DFT results

Compound & Symmetry & Case & Functional & Remark & Result \\
\hline
gas-phase oxygen transfer Rh(acac)(cod) + N2O → RhO(acac)(cod) + N2 & - & acac: acetylacetonate, cod: 1,5-cyclooctadiene & ωB97X-D3(BJ) & - & ΔS of reaction at 1 bar and 298 K 35.4 J/(mol K); ΔZPE_rxn -10.9 kJ/mol \\
Ga on Zr's site in amorphous Ru50Zr50 & - & mean over sites & PBEsol on r2SCAN geometries & the same calculation in r2SCAN missed its lab check; a learned potential made the glass; only 1 site gave a value; sites were chosen for an easy hop of the host's atom & Q − Q_self for the vacancy hop, with Zr as the self-diffusing atom (barrier difference less binding) -0.10 eV \\
a-In-Ga-O (cation ratio In:Ga = 2:1) & - & O atom (bonded to 1 In and 2 Ga; 3.85 Å from the defect) at an O vacancy holding one H (charge +1; as H on metal; the missing O was bonded to 1 In and 2 Ga; nearest metals Ga at 1.8 Å, Ga at 2.0 Å, In at 2.6 Å, In at 3.3 Å and In at 3.3 Å) & HSE06 on r2SCAN geometries & such values missed their lab check; a learned potential made the glass & ¹⁷O NMR quadrupolar coupling parameter C_Q 5.94 MHz \\
bare W(110) surface & - & C atom (bonded to 2 C and N, and to W of the surface; C-C 1.42 to 1.46 Å, C-N 1.44 Å, C-surface W 2.43 Å) of intact adsorbed benzotriazole, adsorbed at a surface density of 0.88 × 10¹⁴ per cm² & r2SCAN ΔSCF on r2SCAN+rVV10 geometries & its lab check passed, but had no case like this & EB(C 1s) (EF = 0, calibrated to one experimental line) 285.78 eV \\
Ca-substituted polar orthorhombic HfO2 with Ca on 6.25% of cation sites and 3.12% of the O sites vacant to compensate it & - & (001) epitaxial film, biaxial strain of 0%, alloy modelled by one Hf30Ca2O62 SQS, spatially uniform switching where the spacer layers turn polar and the polar layers turn into spacers & PBEsol & the same calculation in r2SCAN+rVV10 missed its lab check; real films switch at far lower fields & theoretical intrinsic coercivity from the steepest slope of the polarization-reversal path, forward 10.5 MV/cm; theoretical intrinsic coercivity from the steepest slope of the polarization-reversal path, backward 5.4 MV/cm \\
bixbyite In2O3 & Ia-3 & N on O's site next to Zn on In's site, charge -1, spin 1/2, on the In site with 6 O at a mean 2.19 Å, about C1 symmetry, nucleus: O with 1 Zn at 2.07 Å and 3 In at 2.18 to 2.24 Å, 2.92 Å from the atom with the most spin & PBEsol on HSE06 geometries & - & isotropic ¹⁷O hyperfine constant A_iso -9.43 MHz; ¹⁷O dipolar hyperfine coupling T (A∥ = a_iso + 2T) -6.51 MHz; ¹⁷O quadrupole coupling constant 1.79 MHz; integrated spin magnetization in the atom's Voronoi volume 0.037 electrons \\
AlTi & P4/mmm & L1_0, shear on (001) along [110] with the remaining stress components relaxed to zero & r2SCAN & this method missed its lab check; run without spin, though a magnetic state lies lower at the highest stress; in r2SCAN an instability sets in before the peak & theoretical strength in shear τth (first local maximum of the Cauchy stress) 17.9 GPa; theoretical shear strength normalised by the shear modulus 0.144 \\
ZnGaInO4 & P2/m & Li atom occupying a Zn lattice site next to a Li atom occupying a Zn lattice site, Ga and Zn ordered in rows, charge -1, spin 1/2, about Cs symmetry, nucleus: Ga with 5 O at 1.88 to 2.12 Å, 1.89 Å from the atom with the most spin & DD-PBE0 on HSE06 geometries & the isotropic part lacks core polarization & gallium-69 contact hyperfine constant -102 MHz; axial hyperfine coupling constant b of ⁶⁹Ga (with A∥ = a + 2b) -1.03 MHz \\
Ta2N & P-3m1 & isolated [10-10] nanowire with a diameter of 0.62 nm, made, 12 atoms per unit cell, composition Ta8N4 & PBEsol on rescaled r2SCAN geometries & another spin state competes & DOS at EF 1.39 states/(eV atom) \\
commensurately grown Si0.5Ge0.5 on the (001) surface of silicon & - & Ge atom (bonded to 1 Si at 2.43 Å and 2 Ge at 2.46 to 2.61 Å; 2.0 Å from the defect's centre; 4.9 Å into the Si0.5Ge0.5 from the interface) at a Si vacancy (charge -1; spin moment 1 μB; 3.5 Å into the Si0.5Ge0.5 from the interface) in a stack & PBEsol ΔSCF on HSE06 geometries & atoms' shifts narrowly missed their lab check; one small model of the interface; includes a move of the unpaired electrons, which photoemission may not show & final-state component of the Ge 2p CLS vs. the same atom in the defect-free cell -0.28 eV \\
an In vacancy with added 2 H near the interface of amorphous Al2O3 on bixbyite In2O3(001) & - & 3.7 Å into the bixbyite In2O3 from interface 1 & HSE06 & one site in one model & total spin magnetisation in charge state 0 1 μ_B; largest Hirshfeld atomic magnetic moment, on O, in charge state 0 0.87 μ_B \\
(111) face of TiN with NH filling all positions of the missing next nitrogen layer & - & Cl atom (in ClH2Si; bonded to Si; accepting 2 H bonds from N) of the adsorbed product of the step N-H* + SiH2Cl2 → N-SiH2Cl* + HCl, adsorbed at a surface density of 1.08 × 10¹⁴ per cm² & PBEsol ΔSCF on r2SCAN+rVV10 geometries & its lab check passed, but had no case like this; an idealized termination; the product may have lower forms; the hole is probably overscreened in this small cell & EB(Cl 2p3/2) (EF = 0, calibrated to one experimental line) 200.26 eV \\
an O vacancy with 2 Al in place of 2 Hf beside it near the interface of amorphous HfO2 on amorphous In2O3 & - & 2.0 Å into the amorphous HfO2 from interface 1 & r2SCAN & one site in one model; shallow levels aren't counted; the defect moves or rebonds away from this site; a nearby site is lower; a lower state of another sort isn't counted; includes a wider rearrangement of the stack & thermodynamically stable charge state with EF at the valence band maximum of amorphous In2O3 2 e; stable charge state with the Fermi level at the conduction band minimum of a-In2O3 0.00 e \\
Pb2ZrTiO6 & R3m & Co on Zr's site & r2SCAN with HSE06 band edges & such peaks were too low in GaN; this method missed its lab check on levels & PL peak position for radiative electron capture by the 0 charge state 2.32 eV \\
non-crystalline In–Ga–Zn oxide with [In]:[Ga]:[Zn] = 10:1:1 & - & metal with a share of the trapped electrons at interstitial H (charge -1; with two electrons trapped on metals) & HSE06 on r2SCAN geometries & such values missed their lab check, which had only other elements; a learned potential made the glass; most sites may ionize in a larger cell; some sites aren't minima in HSE06; most sites include a lasting rearrangement of the glass; most sites are probably less stable than at charge +1 & average magnitude of C_Q = e²qQ/h for ¹¹⁵In over 43 sites where the species is In 253 MHz; ¹¹⁵In quadrupole coupling e²qQ/h (C_Q), smallest magnitude among 43 sites occupied by In 98 MHz; maximum magnitude of the ¹¹⁵In quadrupolar coupling constant C_Q over 43 In sites 546 MHz; site-to-site variation in the absolute ¹¹⁵In quadrupole coupling constant C_Q (1σ, 43 indium sites) 98 MHz; ¹¹⁵In C_Q magnitude (mean of the 9 sites with 3 O neighbors) 283 MHz; ¹¹⁵In C_Q magnitude (mean of the 27 sites with 4 O neighbors) 255 MHz \\
amorphous In-Ga-Zn oxide (In:Ga:Zn = 1:1:4) & - & O atom (bonded to 2 In and 2 Zn; 2.77 Å from the defect) at an O vacancy holding two H (charge 0; as two H on metals; the missing O was bonded to 2 In and 2 Zn; nearest metals In at 2.0 Å, Zn at 2.1 Å, Zn at 2.2 Å, In at 2.9 Å and Ga at 3.1 Å) & r2SCAN & such values missed their lab check; a learned potential made the glass & ¹⁷O NMR quadrupolar coupling parameter C_Q 2.74 MHz; EFG asymmetry parameter η 0.36 \\
HfZrO4 & Pc & W on Hf's site next to interstitial O, polar orthorhombic phase, Hf and Zr in alternate (001) planes, charge -2, spin 1, about C1 symmetry, nucleus: W with 7 O at 1.98 to 2.28 Å, part of the defect and with the most spin & PBEsol on HSE06 geometries & - & integrated spin magnetization in the atom's Voronoi volume 1.397 electrons \\
polar o-phase ZrO2 (Pca21, No. 29) with anion-site fractions of 1.56% N and 1.56% H & - & unclamped Zr32O62NH supercell, homogeneous polarization inversion that interconverts the polar and nonpolar layers & r2SCAN+rVV10 & this method missed its lab check; real films switch at far lower fields & theoretical intrinsic coercivity from the steepest slope of the polarization-reversal path, forward 10.0 MV/cm; theoretical intrinsic coercivity from the steepest slope of the polarization-reversal path, backward 8.3 MV/cm \\
monoclinic HfO2(-111) with hydroxyl coverages of 2.3 OH/nm² (terminal) and 2.3 OH/nm² (bridging) & - & reaction O-H* + Sb(OEt)3 → O-Sb(OEt)2* + EtOH (first ligand exchange), 1.31 nm² surface cell & transition-state theory on RPBE//r2SCAN+rVV10 & r2SCAN+rVV10 missed its lab check on barriers; crowded by its periodic images; other bonds change too; the saddle may be that of another motion & log k (base 10, s⁻¹) referenced to the adsorbed state, T = 100 °C 7.5; log k (base 10, s⁻¹) referenced to the adsorbed state, T = 200 °C 8.8; log k (base 10, s⁻¹) referenced to the adsorbed state, T = 300 °C 9.7; log k (base 10, s⁻¹) referenced to the adsorbed state, T = 400 °C 10.3 \\
non-crystalline In–Ga–Zn oxide with [In]:[Ga]:[Zn] = 5:1:6 & - & Zn atom (bonded to 4 O; 3.44 Å from the defect) at an O vacancy with one H 2.5 Å away (charge -1; as H on metal; the missing O was bonded to 2 In and 2 Zn; the metals nearest to the vacant site are In at 1.6 Å, In at 1.9 Å, In at 2.5 Å, Zn at 2.5 Å and Zn at 2.8 Å) & HSE06 on r2SCAN geometries & such values missed their lab check; a learned potential made the glass; it may ionize in a larger cell; metals trap two of the electrons, and in HSE06 such forms are almost never as stable as charge +1; includes a lasting rearrangement of the glass; the sign means little, as η is near 1 & ⁶⁷Zn NMR quadrupolar coupling parameter C_Q 14.9 MHz \\
Ge(001)-(2×1) with all other surface sites capped by H & - & reaction GeCl3* + H* → GeCl2* + HCl(g) (elimination from an adsorbed fragment; the group's Cl leaves with the other site's H) at neighbouring atoms of two dimers in one row (Ge-GeCl3 and Ge-H), 2.56 nm² surface cell & RPBE//r2SCAN+rVV10 & not checked against measurements & reaction energy to the separated products at the best site found 0.78 eV \\
3C-SiC & F-43m & B atom occupying a C lattice site next to a P atom occupying a Si lattice site, 3C polytype, charge state +1, S = 1/2, approximately Cs symmetry & r2SCAN on HSE06 geometries & probably depends on the cell's size & combined contribution of all boron atoms to the net spin magnetisation 0.27 electrons; combined contribution of all carbon atoms to the net spin magnetisation 0.57 electrons; combined contribution of all phosphorus atoms to the net spin magnetisation 0.00 electrons; combined contribution of all silicon atoms to the net spin magnetisation 0.15 electrons \\
the aqueous cleavage of the Ge-Ge bond of Ge(GeH3)2F-GeH3 (a cluster model of germanium) by OH⁻ & - & 3 further explicit waters, etchant at 1 mol/L, associative path & r2SCAN-D4/SMD//B3LYP-D4 & this method missed its lab check; the change with temperature is unreliable; ωB97M-V's barriers for Ge and SiGe are far above those from measured etch rates & log10 of the Eyring rate constant per bond (s⁻¹) at 80 °C and 1 M etchant 0.9 \\
amorphous HfO2 layer between (001)-oriented TiN electrodes & - & O atom (bonded to 2 Hf at 1.92 to 2.01 Å with an angle of 130°; 2.6 Å from the defect's centre; 4.2 Å into the amorphous HfO2 from the electrode's outer plane) at F on O's site (2.0 Å into the amorphous HfO2 from the electrode's outer plane) in a stack & r2SCAN ΔSCF & atoms' shifts narrowly missed their lab check; one small model of the interface; the stack has a lower, rebuilt form; the shift's zero is unsure by a few tenths of an eV & O 1s core-level shift relative to the mean binding energy 3 to 5.5 Å from the metal in defect-free amorphous HfO2 -0.45 eV \\
(Ti, Li)-codoped rock-salt MgO (2 Ti and 4 Li replacing Mg, 16 formula units) & - & lowest-energy config. found, stress = 0, SG C2/m & DD-PBE0 on r2SCAN+rVV10 geometries & not checked against measurements & calculated band-gap energy 5.91 eV \\
AlSb & - & C atom occupying an Al lattice site, -1 charge state, 1 × 10²⁰ defects per cm³, excluding phonon scattering by free carriers & r2SCAN + T-matrix and Boltzmann transport & this method missed its lab check on dopants that give free carriers; the defect's scattering is probably a little low & drop in κ_lat at T = 300 K 49 %; additional thermal resistivity at 300 K 16 m K/kW \\
amorphous SiO2 with 1.4 free OH per nm² & - & reaction Si(SCH3)2* + CH3SH(g) → Si(SCH3)3* + H* (on O) at a top Si atom (originally bonded to 4 O), 1.45 nm² surface cell & ωB97M-V//r2SCAN+rVV10 & not checked against measurements; a state is an ion pair, not a neutral adsorbed molecule; a state may be metastable; another Si also takes a fifth neighbour, which the equation doesn't show; one patch of a glass that a learned potential made; the site is in a strained three-membered ring; the surface is metastable, as it has a lower form & reaction energy of the ligand's uptake -0.28 eV \\
the aqueous oxidation of the Si-H bond of SiH2(GeH3)-H (a cluster model of SiGe) by H2O2 with HF & - & 3 further explicit waters, etchant at 1 mol/L, its parts already together, multistep oxidation & PBE0-D3(BJ)/SMD//B3LYP-D4 & this method missed its lab check & Gibbs free energy barrier at 25 °C (largest rise from the reactants or any preceding minimum) 125.4 kJ/mol; log10 of the per-bond transition state theory rate in s⁻¹ at 25 °C with 1 M preformed etchant complex -9.2 \\
a-In-Zn-O (cation ratio In:Zn = 1:3) & - & O atom (bonded to 4 Zn at 1.92 to 2.12 Å), pristine structure from quench run 7 & r2SCAN with semicore states & such values missed their lab check; a learned potential made the glass & ¹⁷O NMR quadrupolar coupling parameter C_Q 1.80 MHz \\
Re & P63/mmc & unsupported (0001) film with a thickness of 0.45 nm, made, thickness of 2 atomic planes & r2SCAN & - & DOS at EF 1.16 states/(eV atom) \\
bare Al(111) surface & - & surface Al atom (bonded to H and 9 Al; level with the adsorbate-free surface's top heavy atom) beside the adsorbed product of the step OMe* → H2C=O* + H* (earlier: OMe is adsorbed alone), adsorbed at a surface density of 0.91 × 10¹⁴ per cm² & r2SCAN ΔSCF on r2SCAN+rVV10 geometries & its lab check passed, but had no case like this; the product may have lower forms & EB(Al 2p3/2) (EF = 0, calibrated to one experimental line) 72.76 eV; XPS chemical shift of Al 2p3/2 from the substrate component 0.11 eV; Al 2p3/2 initial-state shift vs. the substrate line 0.17 eV; Al 2p3/2 XPS shift due to final-state effects, measured from the substrate's own peak -0.06 eV \\
reaction Co(tmeda)Cl2* → Co(tmeda)Cl* + Cl* on Si-terminated CoSi2(111) precovered with 2.7 N(CH3)2 per nm² & - & 1.49 nm² cell, tmeda: tetramethylethylenediamine & harmonic transition-state theory on rev-vdW-DF2 & this method missed its lab check on clean surfaces' barriers; only an estimate, as no saddle converged; may be too fast, as any rise to the separated fragments isn't counted & log10 of the reactive uptake coefficient at 300 °C, excluding site blocking by the layer 0.0 \\